compound & symmetry & method & largest paramagnetic-state d-shell local moment at long times [μB] & largest instantaneous d-electron local moment [μB] & quasiparticle mass enhancement 1/Z \\
\hline
Mo & Fddd & PBEsol+DMFT & 0.055 & 1.756 & 1.106 \\